SrIr3Si2 (Imma); r2SCAN (remark: metallic, and in good metals electrons carry most of the heat); K/μ 1.87; speed of longitudinal sound waves 5.16 km s⁻¹; shear wave velocity 2.88 km s⁻¹; average speed of sound 3.21 km s⁻¹; T_D 374 K; lower limit of lattice thermal conductivity 0.93 W/mK
KNbS3 (P21/m); r2SCAN+rVV10 shifted to the HSE06 gap; calculated offset of the absorption onset above the band gap 0.11 eV; direct absorption onset at α = 10 μm⁻¹ 1.69 eV; linear absorption coefficient (direct transitions, 589 nm) 19 per μm; limiting efficiency of a 0.5-micrometre-thick solar cell based on the direct absorption spectrum 28.9 %
K3EuGe3O8(OH)2 (Pnma); r2SCAN; electron effective mass 12.00 m_e
LiSrSeBr (R-3m); r2SCAN+rVV10; first-neighbor distance r(Li–Se) 2.56 Å; first-neighbor distance r(Sr–Br) 3.02 Å
SrAgAu (P-6m2); r2SCAN; electric field gradient (EFG) V_zz at strontium nuclei -0.45 ×10²¹ V/m²; EFG asymmetry (Sr) 0.00; abs(C_Q) for Sr 3.34 MHz; highest Sr NQR frequency 0.556 MHz; electric field gradient (EFG) V_zz at silver nuclei 10.0 ×10²¹ V/m²; EFG asymmetry (Ag) 0.00
Sc3IrZn8 (R3m); r2SCAN; distance between nearest zinc atoms 2.51 Å; first-neighbor distance r(Sc–Ir) 2.76 Å; first-neighbor distance r(Sc–Zn) 2.87 Å
CaY2SnO6 (R3); r2SCAN; number of electrons in occupied 2p states per O atom 5.1; centroid of the occupied O 2p PDOS (E_VBM = 0) -1.33 eV
Ca3Mg3Zn (P21/m); r2SCAN; electric field gradient (EFG) V_zz at zinc nuclei 3.09 ×10²¹ V/m²; EFG asymmetry (Zn) 0.06; abs(C_Q) for Zn 9.13 MHz; highest Zn NQR frequency 2.74 MHz
CuNiMnO4 (Imma); r2SCAN; mean combined spin moment of each Cu atom and the polarization it induces 0.71 Bohr magnetons; mean combined spin moment of each Ni atom and the polarization it induces 1.77 Bohr magnetons; mean combined spin moment of each Mn atom and the polarization it induces 2.91 Bohr magnetons
Pu3BiH3 (Pm-3n); r2SCAN; magnitude of the spin contribution to the plutonium magnetic moment in the presence of SOC 4.35 Bohr magnetons; magnitude of the spin contribution to the bismuth magnetic moment in the presence of SOC 0.17 Bohr magnetons; total spin magnetic moment with spin-orbit coupling 17.52 μB per formula unit
SrMg4Ga (Cmcm); r2SCAN; Sr 4d contribution to N(E_F) in states per eV per Sr atom 1.00; Ga 4s contribution to N(E_F) in states per eV per Ga atom 0.028; Ga 4p contribution to N(E_F) in states per eV per Ga atom 0.69
SrLaMnSbO6 (Pc); r2SCAN+U; hydrostatic pressure coefficient of the energy gap -0.7 meV/GPa; calculated volume deformation potential of the band gap a_V 0.10 eV; calculated V(∂E_g^dir/∂V) 0.15 eV; slope of ln(magnetic moment) vs. ln(volume) 0.07; K 142 GPa
Zr5In4 (P63/mcm); r2SCAN; slope of ln(magnetic moment) vs. ln(volume) 5.89; K 98.4 GPa
Na3SbTe3 (P213); r2SCAN+rVV10 shifted to the HSE06 gap; refractive index in the long-wavelength limit 2.77; ε_∞ 7.66; 589 nm refractive index 4.23; direct absorption onset at α = 1 μm⁻¹ 2.12 eV; calculated offset of the absorption onset above the band gap 0.05 eV; direct absorption onset at α = 10 μm⁻¹ 2.14 eV
Ca3NiSn4 (Pmmn); r2SCAN; Ca 3d contribution to N(E_F) in states per eV per Ca atom 0.43; Ni 3d contribution to N(E_F) in states per eV per Ni atom 0.50; Sn 5s contribution to N(E_F) in states per eV per Sn atom 0.042; Sn 5p contribution to N(E_F) in states per eV per Sn atom 0.46
UMn2Si2 (I4/mmm); r2SCAN; largest spin magnetic moment in an atom-centered sphere 3.13 Bohr magnetons
Ti6PtSb2 (P-62m); r2SCAN; elastic constant C11 226 GPa; elastic constant C12 109 GPa; elastic constant C13 93.7 GPa; elastic constant C33 174 GPa; elastic constant C44 79.9 GPa
MnF2 (P42/nmc); r2SCAN+SOC; magnetocrystalline anisotropy K 0.18 MJ/m³; magnetic anisotropy ΔE 0.040 meV per magnetic atom
Na2LiCeCl6 (P21/c); r2SCAN+U; heat of formation -2.29 eV/atom
Rb2CoSe2 (Ibam); r2SCAN+rVV10; K/μ 2.83; speed of longitudinal sound waves 2.97 km s⁻¹; shear wave velocity 1.46 km s⁻¹; average speed of sound 1.64 km s⁻¹; T_D 155 K; lower limit of lattice thermal conductivity 0.33 W/mK
BaP6N12H4 (Fmm2); r2SCAN+SOC; r2SCAN band gap with spin-orbit coupling 4.86 eV
YMg7 (I4/mmm); r2SCAN; Drude plasma frequency 5.33 eV; √⟨v_F²⟩ 7.39 ×10⁵ m/s; ρ_0 × λ 13.6 ×10⁻¹⁶ Ω m²; smallest intraband plasma frequency 4.15 eV; largest principal value of ω_p 5.83 eV; electrical resistivity times electron mean free path (ρ·λ) for transport along the best axis 11.4 ×10⁻¹⁶ Ω m²
SrScSi4N7 (P63mc); r2SCAN; electric field gradient (EFG) V_zz at strontium nuclei -0.082 ×10²¹ V/m²; EFG asymmetry (Sr) 0.00; abs(C_Q) for Sr 0.605 MHz; highest Sr NQR frequency 0.101 MHz; electric field gradient (EFG) V_zz at scandium nuclei -0.22 ×10²¹ V/m²; EFG asymmetry (Sc) 0.00
CsCeTeS (P-6m2); HSE06; calculated direct gap E_g^dir 2.26 eV
PbCdIn2Br6 (P4mm); HSE06; calculated VBM–CBM gap 3.00 eV
Ba2Ga3Bi2 (C2/m); r2SCAN+rVV10; elastic constant C46 -0.2 GPa
Ag2Au3In (Cmmm); r2SCAN; mean Bader charge on silver atoms 0.19 e; mean Bader charge on gold atoms -0.39 e; mean Bader charge on indium atoms 0.79 e
LaUCd2Sb2O2 (P4mm); r2SCAN; electric field gradient (EFG) V_zz at lanthanum nuclei 12.0 ×10²¹ V/m²; EFG asymmetry (La) 0.00; abs(C_Q) for La 59.9 MHz; highest La NQR frequency 12.8 MHz; electric field gradient (EFG) V_zz at cadmium nuclei -2.12 ×10²¹ V/m²; EFG asymmetry (Cd) 0.68
HfFePt2 (P4/mmm); r2SCAN; 450 nm reflectance 56 %; 550 nm reflectance 55 %; 633 nm reflectance 57 %; 650 nm reflectance 56 %
Ca2IrGa6 (C2/m); r2SCAN; CIELAB lightness L* 82; CIE a* 0.00; CIELAB b* 4; C* 4
Ti4Co2Pt3 (P-3m1); r2SCAN; elastic constant C11 292 GPa; elastic constant C12 149 GPa; elastic constant C13 133 GPa; elastic constant C33 244 GPa; elastic constant C44 59.2 GPa; elastic constant C14 -37.9 GPa
Fe2CoPd9 (P4/mmm); r2SCAN; iron site moment 3.56 Bohr magnetons; cobalt site moment 2.36 Bohr magnetons